| Compound | Symmetry | Functional | Electronic DOS in a window of about ±0.2 eV centered on the Fermi energy [states/eV per atom] | avg. Fermi velocity v<sub>F</sub> [10⁵ m/s] |
|---|---|---|---|---|
| NiAuAgIn | I-4m2 | DFT (LDA) | 0.493 | 6.757 |